Relaxed structures from a DFT study of these cases:
- Mg on Ga's site with added H near the interface of Al2O3 on GaN(0001)
- Mg on Ga's site near the interface of Al2O3 on GaN(0001)

They can include metastable forms and reference structures, such as a clean host or a free molecule. Learned potentials proposed many of the starting structures, and made any amorphous part.

A periodic cell (Al52Ga74H4MgN75O79, net moment 1 μB), relaxed in HSE06:
285
Lattice="11.4785 0 0 -0.4415 11.47 0 -0.3313 -0.3754 23.6772" pbc="T T T"
N 7.86 5.5 0.041
N 0.792 10.09 0.035
N 8.74 2.459 0.113
N 2.525 4.008 0.073
N 10.954 4.788 0.119
N 6.96 8.556 0.15
N 6.538 0.175 0.231
N 0.335 1.69 0.191
N 4.747 6.269 0.168
N 3.903 9.368 0.184
N 1.682 7.065 0.252
N 10.044 7.834 0.289
N 9.155 10.891 0.279
Ga 5.159 1.486 0.669
Ga 2.158 2.198 0.695
Ga 7.354 3.741 0.67
Ga 4.309 4.472 0.747
Ga 2.543 10.63 0.739
Ga 8.299 0.733 0.847
Ga 10.475 3.013 0.766
Ga 1.223 5.245 0.795
Ga 9.576 6.005 0.797
Ga 6.554 6.753 0.768
Ga 3.48 7.576 0.814
Ga 0.341 8.36 0.831
Ga 5.667 9.831 0.822
Ga 10.966 11.339 0.794
Ga 8.683 9.085 0.877
N 5.187 1.447 2.659
N 2.114 2.208 2.664
N 10.502 2.978 2.717
N 7.396 3.732 2.672
N 4.307 4.494 2.71
N 1.228 5.266 2.737
N 9.613 6.017 2.747
N 6.53 6.79 2.729
N 3.438 7.565 2.749
N 2.54 10.626 2.704
N 10.955 11.378 2.737
N 8.288 0.696 2.773
N 0.354 8.335 2.765
N 8.721 9.093 2.799
N 5.649 9.858 2.758
Ga 3.433 0.942 3.333
Ga 0.356 1.704 3.348
Ga 5.64 3.22 3.327
Ga 6.507 0.189 3.362
Ga 8.728 2.488 3.364
Ga 2.549 3.98 3.356
Ga 10.943 4.754 3.382
Ga 7.841 5.502 3.355
Ga 4.762 6.277 3.354
Ga 1.674 7.046 3.387
Ga 10.057 7.806 3.382
Ga 6.956 8.571 3.4
Ga 3.869 9.359 3.363
Ga 0.796 10.115 3.404
Ga 9.178 10.885 3.387
N 6.517 0.184 5.313
N 3.428 0.947 5.287
N 0.352 1.704 5.302
N 8.742 2.472 5.322
N 5.645 3.228 5.289
N 2.542 3.987 5.316
N 10.944 4.754 5.337
N 7.848 5.518 5.308
N 4.759 6.293 5.309
N 1.668 7.04 5.33
N 10.056 7.807 5.327
N 6.966 8.588 5.343
N 3.87 9.354 5.311
N 0.784 10.109 5.349
N 9.179 10.88 5.331
Ga 5.186 1.452 5.944
Ga 7.408 3.739 5.946
Ga 4.315 4.502 5.923
Ga 6.53 6.795 5.946
Ga 3.43 7.57 5.95
Ga 11.383 -0.07 5.983
Ga 8.289 0.682 5.954
Ga 2.107 2.203 5.968
Ga 10.512 2.967 5.973
Ga 1.227 5.263 5.987
Ga 9.61 6.026 5.963
Ga 0.339 8.311 5.994
Ga 8.747 9.092 5.968
Ga 5.633 9.87 5.955
Ga 2.557 10.639 5.975
N 11.34 -0.021 7.903
N 8.288 0.672 7.908
N 5.192 1.466 7.89
N 2.105 2.201 7.932
N 10.52 2.963 7.934
N 7.419 3.738 7.895
N 4.318 4.513 7.868
N 9.595 6.005 7.913
N 6.542 6.81 7.892
N 3.427 7.574 7.9
N 0.325 8.229 7.908
N 8.768 9.086 7.919
N 5.646 9.876 7.902
N 2.616 10.661 7.885
N 1.226 5.243 7.958
Ga 8.744 2.451 8.536
Ga 5.644 3.239 8.504
Ga 2.581 3.972 8.548
Ga 4.769 6.301 8.49
Ga 6.988 8.607 8.516
Ga 3.865 9.367 8.539
Ga 6.51 0.197 8.551
Ga 3.44 0.922 8.582
Ga 0.356 1.672 8.631
Ga 10.912 4.753 8.58
Ga 7.843 5.522 8.559
Ga 1.671 7.052 8.575
Ga 10.081 7.771 8.583
Mg 0.799 10.072 8.621
Ga 9.2 10.875 8.578
N 5.637 3.257 10.427
N 4.788 6.318 10.412
N 6.997 8.664 10.445
N 6.494 0.245 10.495
N 3.405 0.923 10.541
N 8.746 2.455 10.47
N 2.606 3.974 10.508
N 7.817 5.53 10.519
N 10.075 7.745 10.541
N 3.859 9.375 10.48
N 9.227 10.883 10.524
N 0.352 1.636 10.628
N 10.88 4.742 10.552
N 1.703 7.022 10.561
N 0.812 10.002 10.669
Ga 1.226 5.215 11.008
Ga 10.479 2.927 11.143
Ga 7.396 3.717 11.052
Ga 4.381 4.556 11.074
Ga 6.517 6.87 11.072
Ga 3.491 7.587 11.083
Ga 8.785 9.106 11.091
Ga 5.636 9.921 11.058
Ga 8.289 0.671 11.164
Ga 5.152 1.521 11.162
Ga 2.128 2.211 11.212
Ga 2.529 10.608 11.23
Ga 9.537 6.02 11.275
Ga 0.348 8.244 11.271
Ga -0.493 11.258 11.317
H 8.323 0.64 12.703
O 1.09 5.036 12.839
O 6.602 7.391 12.833
O 4.819 1.935 12.932
O 7.32 3.374 12.874
O 4.764 4.773 12.921
O 3.897 7.506 12.882
O 9.088 8.97 12.923
O 5.346 9.99 12.874
O 1.839 2.467 13.054
O 10.391 3.007 13.08
O 9.038 6.137 13.135
O -0.267 10.748 13.141
O 2.571 10.854 13.122
O 0.224 7.855 13.184
Al 5.602 3.303 13.744
Al 8.159 7.68 13.666
Al 0.502 3.597 13.791
Al 5.311 8.377 13.804
Al 8.721 2.902 13.889
Al 4.034 6.073 13.915
Al 0.834 6.38 13.948
Al 4.184 10.881 13.937
Al 10.58 9.221 14.075
Al 1.135 11.152 14.33
Al 2.821 2.413 14.552
O 8.652 1.329 14.751
O -0.295 5.235 14.829
O 2.434 6.2 14.756
Al 9.334 5.738 14.916
O 6.975 8.62 14.853
O 5.521 0.472 15.012
O 4.118 3.587 15.007
O 4.269 9.415 14.975
O 5.092 6.86 15.056
O 9.633 7.623 15.109
O 0.421 0.793 15.206
O 6.654 2.977 15.223
O 8.97 4.021 15.183
O 0.714 9.634 15.247
O 9.446 10.249 15.231
O 3.026 0.771 15.253
Al 10.148 0.506 15.372
O 1.338 3.16 15.366
Al 7.017 1.171 15.585
O 7.528 5.941 15.671
Al 7.965 9.638 15.942
Al 6.505 7.323 16.124
Al 7.46 4.221 16.292
Al 4.49 0.846 16.5
Al 2.426 6.493 16.505
O 7.247 11.09 16.549
Al 0.617 1.982 16.65
Al -0.157 5.068 16.63
Al 4.343 3.958 16.734
Al 4.073 9.158 16.662
O 10.317 1.457 16.841
O 2.589 8.218 16.845
O 0.75 6.502 16.884
Al 0.974 9.09 16.894
O 9.733 5.824 16.967
Al 9.613 7.607 17.023
O 7.967 8.277 17.087
O 6.144 1.435 17.2
O 3.813 2.37 17.301
O 5.919 4.516 17.375
O 3.229 5.216 17.415
O 5.326 8.052 17.351
O 10.766 8.893 17.443
O -0.005 3.565 17.518
O 3.974 10.753 17.46
O 8.501 3.823 17.776
Al 9.546 2.457 18.033
Al 7.139 0.36 18.068
O 1.494 1.409 18.143
O 1.547 9.854 18.477
Al 9.06 5.358 18.701
O 8.486 1.178 18.754
Al 3.296 2.326 18.987
O 9.693 7.215 19.006
Al 5.066 7.682 19.066
Al 10.27 9.307 19.12
Al 1.525 -0.02 19.211
Al 5.889 4.641 19.202
O 5.901 10.793 19.248
O -0.638 11.024 19.314
Al 0.305 3.465 19.386
O 2.132 3.684 19.363
Al 2.924 5.326 19.375
O 4.645 6.016 19.422
O 3.739 8.814 19.425
O 8.68 10.12 19.368
Al 4.083 10.653 19.356
O 10.547 2.201 19.505
O 10.701 4.957 19.463
O 1.666 6.647 19.458
O 3.388 0.603 19.601
Al 9.852 0.502 19.681
O 4.805 3.279 19.681
O 7.532 5.205 19.709
Al 1.934 8.449 19.653
Al -0.203 6.666 19.818
O 6.487 8.102 19.944
Al 7.107 9.691 19.871
O 0.107 8.503 20.084
O 1.576 -0.281 21.138
O 0.532 3.621 21.312
O 3.043 5.141 21.303
O 3.971 10.623 21.322
O 9.312 0.631 21.413
O 6.729 2.101 21.352
O 3.4 2.285 21.546
O 5.802 4.779 21.536
O 2.033 8.653 21.47
Al 5.237 2.949 21.559
O 8.958 3.86 21.588
O 10.778 6.321 21.559
O 7.237 9.759 21.639
Al 3.16 0.456 21.673
Al 7.599 5.132 21.653
O 8.016 6.923 21.728
O 4.824 7.645 21.746
O 10.024 9.263 21.744
Al 0.472 9.594 21.765
Al 8.342 2.138 21.904
Al 2.233 3.646 21.858
Al 10.604 4.521 21.91
Al 6.626 8.07 21.89
Al 4.475 5.899 21.983
Al 3.658 9.006 22.006
Al 9.624 7.527 22.141
Al 8.761 10.477 22.138
H -0.019 1.294 22.85
H 6.244 -0.232 22.889
H 1.346 6.718 22.912
N 3.092 0.514 23.649
N 5.257 2.869 23.652

A periodic cell (Al52Ga74H4MgN75O79, net moment 1 μB), relaxed in HSE06:
285
Lattice="11.4785 0 0 -0.4415 11.47 0 -0.3313 -0.3754 23.6772" pbc="T T T"
N 7.866 5.504 0.042
N 0.795 10.095 0.036
N 8.745 2.462 0.116
N 2.528 4.01 0.076
N 10.959 4.79 0.126
N 6.54 0.178 0.233
N 0.338 1.692 0.196
N 4.749 6.272 0.168
N 6.963 8.56 0.15
N 3.905 9.371 0.187
N 1.685 7.069 0.256
N 10.05 7.838 0.289
N 9.158 10.894 0.281
Ga 5.161 1.488 0.675
Ga 2.159 2.2 0.704
Ga 7.359 3.744 0.677
Ga 2.545 10.633 0.747
Ga 10.478 3.014 0.776
Ga 4.312 4.477 0.753
Ga 1.228 5.249 0.804
Ga 9.581 6.01 0.804
Ga 6.557 6.756 0.773
Ga 3.481 7.58 0.821
Ga 0.345 8.366 0.839
Ga 5.669 9.834 0.828
Ga 10.968 11.342 0.804
Ga 8.302 0.735 0.852
Ga 8.687 9.088 0.883
N 5.183 1.451 2.66
N 2.112 2.211 2.669
N 10.5 2.982 2.723
N 7.394 3.737 2.673
N 4.305 4.499 2.711
N 1.228 5.271 2.743
N 6.529 6.795 2.73
N 2.537 10.63 2.709
N 10.953 11.381 2.743
N 8.285 0.7 2.776
N 9.612 6.024 2.751
N 3.436 7.571 2.755
N 0.354 8.341 2.771
N 8.721 9.097 2.803
N 5.647 9.862 2.761
Ga 3.43 0.944 3.343
Ga 5.638 3.223 3.332
Ga 6.504 0.193 3.368
Ga 0.353 1.707 3.359
Ga 8.725 2.492 3.369
Ga 2.547 3.984 3.362
Ga 10.941 4.76 3.389
Ga 7.84 5.508 3.359
Ga 4.761 6.282 3.36
Ga 1.672 7.053 3.398
Ga 10.058 7.812 3.393
Ga 6.955 8.576 3.406
Ga 3.867 9.365 3.375
Ga 0.794 10.12 3.421
Ga 9.176 10.89 3.398
N 6.508 0.188 5.315
N 3.42 0.947 5.295
N 0.343 1.71 5.309
N 8.734 2.478 5.324
N 5.638 3.232 5.29
N 2.537 3.991 5.318
N 10.939 4.762 5.339
N 7.844 5.524 5.309
N 4.755 6.297 5.312
N 1.663 7.047 5.341
N 10.057 7.815 5.337
N 6.963 8.593 5.347
N 3.865 9.36 5.32
N 9.171 10.888 5.338
N 0.778 10.115 5.365
Ga 5.178 1.456 5.948
Ga 7.4 3.746 5.947
Ga 4.31 4.507 5.925
Ga 6.526 6.801 5.949
Ga 11.373 -0.064 5.999
Ga 8.278 0.688 5.957
Ga 2.1 2.206 5.97
Ga 10.503 2.975 5.973
Ga 1.223 5.268 5.99
Ga 9.605 6.034 5.966
Ga 3.427 7.575 5.955
Ga 0.339 8.319 6.01
Ga 8.744 9.098 5.972
Ga 5.629 9.874 5.961
Ga 2.551 10.64 5.991
N 11.326 -0.017 7.925
N 8.26 0.686 7.91
N 5.172 1.473 7.895
N 2.093 2.205 7.934
N 10.5 2.986 7.933
N 7.402 3.749 7.896
N 4.308 4.519 7.87
N 9.586 6.023 7.915
N 6.533 6.818 7.895
N 3.421 7.578 7.908
N 0.326 8.247 7.943
N 8.762 9.096 7.924
N 5.641 9.881 7.91
N 2.6 10.657 7.915
N 1.218 5.25 7.962
Ga 6.492 0.211 8.544
Ga 8.726 2.463 8.522
Ga 5.629 3.245 8.497
Ga 2.568 3.977 8.536
Ga 7.833 5.53 8.549
Ga 4.76 6.307 8.484
Ga 6.981 8.619 8.507
Ga 3.861 9.377 8.531
Mg 0.766 10.113 8.548
Ga 9.174 10.901 8.547
Ga 3.423 0.931 8.573
Ga 0.327 1.693 8.591
Ga 10.897 4.768 8.567
Ga 1.664 7.054 8.569
Ga 10.067 7.785 8.576
N 5.622 3.26 10.427
N 4.777 6.322 10.412
N 6.992 8.666 10.444
N 6.47 0.252 10.502
N 3.388 0.926 10.547
N 8.728 2.463 10.465
N 2.598 3.975 10.503
N 7.806 5.532 10.516
N 10.063 7.747 10.546
N 3.847 9.376 10.489
N 9.194 10.889 10.513
N 0.335 1.661 10.611
N 10.87 4.755 10.551
N 1.695 7.024 10.573
N 0.8 9.998 10.843
Ga 7.379 3.722 11.043
Ga 1.221 5.207 11.003
Ga 5.638 9.919 11.048
Ga 10.456 2.949 11.126
Ga 4.371 4.56 11.068
Ga 6.509 6.871 11.056
Ga 3.487 7.585 11.087
Ga 8.775 9.107 11.085
Ga 8.258 0.686 11.153
Ga 5.137 1.533 11.165
Ga 2.119 2.219 11.197
Ga -0.137 -0.119 11.254
Ga 9.52 6.015 11.266
Ga 0.317 8.163 11.308
Ga 2.594 10.629 11.263
H 8.328 0.644 12.694
O 1.091 5.009 12.839
O 6.598 7.377 12.824
O 4.79 1.948 12.941
O 7.306 3.374 12.87
O 4.756 4.773 12.92
O 3.893 7.505 12.891
O 9.102 8.952 12.919
O 5.367 9.975 12.874
O 1.835 2.443 13.041
O -0.175 10.683 13.011
O 10.381 2.996 13.069
O 9.04 6.131 13.141
O 2.611 10.848 13.143
O 0.228 7.817 13.207
Al 8.152 7.666 13.649
Al 5.597 3.311 13.743
Al 0.498 3.563 13.78
Al 5.32 8.357 13.801
Al 8.712 2.903 13.876
Al 4.035 6.068 13.918
Al 4.226 10.854 13.944
Al 0.842 6.337 13.961
Al 10.579 9.145 14.096
Al 1.176 11.156 14.328
Al 2.839 2.408 14.526
O 8.632 1.33 14.739
O -0.296 5.212 14.833
O 2.439 6.182 14.764
O 6.988 8.606 14.842
Al 9.338 5.731 14.921
O 5.506 0.48 15.017
O 4.115 3.587 15.011
O 4.296 9.401 14.983
O 0.379 0.782 15.092
O 5.101 6.85 15.054
O 9.664 7.627 15.11
O 6.643 2.979 15.227
O 8.965 4.013 15.177
O 0.706 9.642 15.229
O 9.453 10.246 15.182
O 2.994 0.774 15.271
O 1.342 3.136 15.35
Al 10.119 0.505 15.352
Al 7.007 1.176 15.585
O 7.536 5.939 15.667
Al 7.979 9.631 15.924
Al 6.512 7.318 16.123
Al 7.464 4.217 16.293
Al 4.48 0.844 16.514
Al 2.424 6.486 16.511
O 7.264 11.086 16.531
Al 0.626 1.955 16.61
Al -0.16 5.051 16.634
Al 4.35 3.957 16.738
Al 4.078 9.148 16.669
O 10.332 1.435 16.816
O 2.583 8.217 16.825
O 0.749 6.483 16.887
Al 0.978 9.103 16.888
O 9.732 5.818 16.955
Al 9.624 7.601 17.034
O 7.978 8.276 17.074
O 6.15 1.42 17.202
O 3.828 2.371 17.32
O 5.928 4.516 17.379
O 3.237 5.216 17.419
O 5.332 8.042 17.351
O 10.77 8.901 17.433
O -0.016 3.538 17.504
O 3.974 10.746 17.457
O 8.515 3.811 17.771
Al 9.584 2.456 18.013
Al 7.162 0.35 18.06
O 1.481 1.355 18.076
O 1.552 9.849 18.471
O 8.511 1.176 18.732
Al 9.069 5.347 18.696
Al 3.36 2.34 19.023
O 9.702 7.212 18.989
Al 5.072 7.679 19.07
Al 10.276 9.308 19.119
Al 1.53 -0.02 19.192
Al 5.906 4.647 19.207
O 5.91 10.791 19.239
O 2.146 3.667 19.35
O -0.632 11.017 19.322
Al 0.317 3.463 19.381
O 10.72 4.958 19.434
Al 2.931 5.322 19.376
O 4.653 6.012 19.422
O 3.742 8.813 19.413
O 8.682 10.116 19.356
Al 4.09 10.652 19.355
O 10.568 2.193 19.499
O 1.676 6.644 19.455
O 3.393 0.606 19.589
Al 9.862 0.502 19.68
O 4.836 3.281 19.693
O 7.548 5.205 19.709
Al 1.938 8.448 19.652
Al -0.196 6.663 19.811
O 6.494 8.101 19.944
Al 7.114 9.69 19.872
O 0.111 8.495 20.076
O 1.585 -0.279 21.13
O 0.541 3.632 21.306
O 3.053 5.134 21.298
O 3.973 10.623 21.314
O 9.317 0.632 21.409
O 6.74 2.102 21.357
O 3.407 2.287 21.533
O 5.814 4.786 21.538
O 10.776 6.315 21.549
O 2.037 8.656 21.467
Al 5.254 2.954 21.581
O 8.97 3.861 21.588
O 7.244 9.761 21.637
Al 3.162 0.456 21.677
Al 7.611 5.136 21.662
O 8.022 6.927 21.727
O 4.826 7.649 21.742
O 10.031 9.265 21.738
Al 0.477 9.601 21.768
Al 8.352 2.139 21.91
Al 2.238 3.646 21.866
Al 10.613 4.52 21.925
Al 6.631 8.073 21.895
Al 4.48 5.902 21.986
Al 3.66 9.009 22.012
Al 9.632 7.529 22.143
Al 8.768 10.479 22.142
H 6.246 -0.229 22.892
H -0.018 1.295 22.855
H 1.348 6.722 22.915
N 3.094 0.518 23.649
N 5.26 2.873 23.652

A periodic cell (Al52Ga74H4MgN75O79, charge +1), relaxed in HSE06:
285
Lattice="11.4785 0 0 -0.4415 11.47 0 -0.3313 -0.3754 23.6772" pbc="T T T"
N 7.872 5.506 0.045
N 0.799 10.099 0.04
N 8.75 2.464 0.12
N 2.534 4.011 0.07
N 10.964 4.791 0.129
N 6.543 0.181 0.229
N 0.339 1.694 0.199
N 4.751 6.276 0.167
N 6.965 8.561 0.151
N 3.907 9.375 0.189
N 1.686 7.074 0.257
N 10.055 7.841 0.292
N 9.162 10.897 0.283
Ga 5.164 1.491 0.67
Ga 2.16 2.204 0.698
Ga 7.364 3.748 0.677
Ga 2.546 10.638 0.747
Ga 8.302 0.738 0.849
Ga 10.481 3.018 0.777
Ga 4.314 4.482 0.75
Ga 1.234 5.252 0.798
Ga 9.586 6.013 0.803
Ga 6.559 6.759 0.772
Ga 3.484 7.583 0.818
Ga 0.348 8.372 0.842
Ga 5.672 9.838 0.824
Ga 10.971 11.345 0.806
Ga 8.688 9.091 0.879
N 5.181 1.46 2.655
N 2.108 2.221 2.665
N 10.496 2.992 2.724
N 7.39 3.746 2.672
N 4.303 4.507 2.71
N 1.226 5.279 2.738
N 9.608 6.031 2.75
N 6.525 6.803 2.731
N 2.533 10.637 2.715
N 8.279 0.708 2.775
N 3.434 7.577 2.752
N 0.352 8.351 2.779
N 8.716 9.105 2.801
N 5.645 9.87 2.758
N 10.951 11.388 2.752
Ga 3.428 0.957 3.329
Ga 0.349 1.72 3.349
Ga 5.633 3.232 3.327
Ga 6.498 0.2 3.362
Ga 8.718 2.501 3.362
Ga 2.545 3.994 3.355
Ga 10.939 4.772 3.382
Ga 7.835 5.516 3.356
Ga 4.758 6.29 3.357
Ga 1.672 7.058 3.389
Ga 10.051 7.819 3.382
Ga 6.95 8.584 3.402
Ga 3.867 9.37 3.365
Ga 0.791 10.129 3.428
Ga 9.167 10.898 3.389
N 6.492 0.199 5.314
N 3.415 0.967 5.283
N 0.334 1.732 5.305
N 8.72 2.492 5.319
N 5.628 3.246 5.288
N 2.529 4.006 5.315
N 10.931 4.782 5.335
N 7.832 5.537 5.309
N 4.745 6.311 5.314
N 1.659 7.054 5.335
N 10.041 7.824 5.328
N 6.952 8.605 5.347
N 3.864 9.367 5.314
N 9.151 10.901 5.335
N 0.769 10.128 5.397
Ga 8.257 0.706 5.946
Ga 5.169 1.473 5.944
Ga 7.386 3.761 5.941
Ga 4.302 4.522 5.92
Ga 6.515 6.814 5.947
Ga 11.342 -0.03 5.968
Ga 2.097 2.224 5.956
Ga 10.485 3.001 5.955
Ga 1.215 5.279 5.985
Ga 9.591 6.047 5.961
Ga 3.418 7.588 5.955
Ga 0.322 8.302 5.982
Ga 8.731 9.106 5.962
Ga 5.622 9.885 5.962
Ga 2.573 10.662 5.959
N 11.288 0.023 7.921
N 8.232 0.706 7.903
N 5.153 1.492 7.896
N 2.087 2.226 7.923
N 10.474 3.019 7.916
N 7.383 3.767 7.893
N 4.295 4.54 7.868
N 9.568 6.045 7.915
N 6.518 6.835 7.899
N 3.402 7.599 7.916
N 0.304 8.244 7.931
N 8.749 9.106 7.919
N 5.626 9.894 7.92
N 2.617 10.682 7.893
N 1.205 5.272 7.965
Mg 0.761 10.132 8.227
Ga 6.465 0.229 8.544
Ga 0.312 1.748 8.54
Ga 8.705 2.483 8.509
Ga 5.611 3.263 8.495
Ga 2.558 4.002 8.527
Ga 7.817 5.544 8.543
Ga 4.743 6.325 8.483
Ga 6.969 8.632 8.507
Ga 3.846 9.393 8.541
Ga 9.13 10.912 8.513
Ga 3.408 0.949 8.573
Ga 10.881 4.795 8.558
Ga 1.648 7.073 8.578
Ga 10.05 7.801 8.581
N 5.597 3.27 10.428
N 4.754 6.345 10.414
N 6.431 0.269 10.511
N 8.706 2.477 10.455
N 2.583 4.007 10.495
N 10.853 4.785 10.545
N 7.79 5.542 10.515
N 6.981 8.684 10.45
N 3.796 9.402 10.511
N 9.147 10.896 10.489
N 3.348 0.926 10.554
N 0.321 1.733 10.554
N 1.662 7.07 10.597
N 10.054 7.768 10.558
Ga 7.355 3.734 11.041
Ga 1.203 5.231 11.008
Ga 6.493 6.882 11.044
Ga 5.617 9.929 11.048
Ga 11.277 -0.007 11.062
Ga 8.216 0.712 11.148
Ga 10.423 2.992 11.116
Ga 4.357 4.58 11.069
Ga 3.468 7.601 11.109
Ga 8.766 9.117 11.11
Ga 5.099 1.554 11.179
Ga 2.106 2.253 11.177
Ga 9.5 6.024 11.268
Ga 2.591 10.658 11.348
Ga 0.274 8.145 11.4
N 0.689 10.079 11.448
H 8.33 0.631 12.682
O 0.094 10.63 12.744
O 1.078 4.987 12.838
O 6.608 7.361 12.814
O 7.289 3.357 12.863
O 4.757 4.777 12.917
O 3.898 7.506 12.906
O 9.151 8.931 12.945
O 5.415 9.947 12.882
O 4.725 1.988 12.956
O 1.832 2.431 13.011
O 10.364 2.982 13.05
O 9.049 6.122 13.154
O 2.693 10.847 13.215
O 0.214 7.765 13.282
Al 8.15 7.644 13.644
Al 5.592 3.32 13.756
Al 0.491 3.524 13.769
Al 5.347 8.323 13.811
Al 8.695 2.883 13.873
Al 4.042 6.057 13.925
Al 0.85 6.278 14.002
Al 4.304 10.805 13.973
Al 10.565 8.986 14.237
Al 1.263 11.149 14.372
Al 2.879 2.395 14.472
O 8.618 1.297 14.716
O -0.297 5.162 14.848
O 2.456 6.147 14.771
O 7.017 8.572 14.843
O 0.352 0.728 14.933
Al 9.34 5.696 14.94
O 5.489 0.497 15.021
O 4.124 3.587 15.023
O 4.361 9.374 15.011
O 5.124 6.825 15.053
O 6.649 2.965 15.225
O 8.962 3.981 15.177
O 9.685 7.588 15.152
O 0.692 9.625 15.219
O 9.464 10.211 15.182
Al 10.117 0.48 15.308
O 2.965 0.792 15.314
O 1.357 3.092 15.314
Al 7.005 1.165 15.59
O 7.551 5.916 15.675
Al 7.984 9.607 15.938
Al 6.525 7.291 16.138
Al 7.469 4.192 16.305
Al 4.471 0.849 16.541
Al 2.439 6.48 16.514
O 7.257 11.065 16.517
Al 0.658 1.932 16.567
Al -0.147 5.04 16.649
O 10.369 1.437 16.743
Al 4.099 9.135 16.695
Al 4.349 3.949 16.753
O 0.751 6.496 16.845
O 2.595 8.213 16.801
Al 0.98 9.07 16.894
O 9.74 5.787 16.965
Al 9.622 7.568 17.089
O 7.981 8.252 17.084
O 6.16 1.409 17.207
O 3.844 2.372 17.362
O 5.935 4.508 17.384
O 3.235 5.21 17.429
O 5.342 8.014 17.361
O 10.768 8.886 17.435
O 0.022 3.52 17.495
O 3.982 10.738 17.462
O 8.531 3.777 17.772
O 1.467 1.272 17.995
Al 9.626 2.429 17.977
Al 7.176 0.334 18.057
O 1.554 9.819 18.466
O 8.552 1.147 18.689
Al 9.083 5.305 18.704
O 9.708 7.186 18.991
Al 3.437 2.347 19.087
Al 5.081 7.667 19.085
Al 10.29 9.307 19.127
Al 1.54 -0.034 19.166
Al 5.927 4.648 19.213
O 5.923 10.783 19.239
O -0.62 11.004 19.331
Al 0.338 3.448 19.378
O 2.171 3.639 19.358
O 10.745 4.943 19.423
Al 2.937 5.313 19.38
O 4.662 5.998 19.427
O 1.679 6.632 19.443
O 3.748 8.803 19.405
O 8.691 10.101 19.354
Al 4.101 10.644 19.362
O 10.595 2.174 19.475
O 3.397 0.598 19.581
Al 9.878 0.494 19.68
O 4.887 3.275 19.716
O 7.566 5.193 19.712
Al 1.943 8.436 19.659
Al -0.19 6.649 19.818
O 6.505 8.094 19.949
Al 7.125 9.682 19.876
O 0.115 8.478 20.079
O 1.596 -0.288 21.124
O 0.548 3.623 21.302
O 3.061 5.13 21.295
O 3.979 10.617 21.311
O 9.327 0.631 21.405
O 6.754 2.087 21.368
O 3.419 2.282 21.511
O 5.829 4.791 21.548
O 10.778 6.304 21.549
O 2.042 8.647 21.47
Al 5.281 2.956 21.602
O 8.981 3.856 21.588
O 7.254 9.758 21.64
Al 3.165 0.449 21.674
Al 7.624 5.137 21.671
O 8.031 6.926 21.731
O 4.83 7.648 21.739
O 10.04 9.264 21.739
Al 0.484 9.601 21.77
Al 8.365 2.136 21.915
Al 2.246 3.64 21.86
Al 10.623 4.511 21.929
Al 6.639 8.071 21.897
Al 4.488 5.9 21.985
Al 3.664 9.006 22.016
Al 9.64 7.527 22.145
Al 8.776 10.479 22.142
H 6.251 -0.225 22.888
H -0.02 1.295 22.858
H 1.348 6.731 22.917
N 3.097 0.521 23.646
N 5.265 2.877 23.652
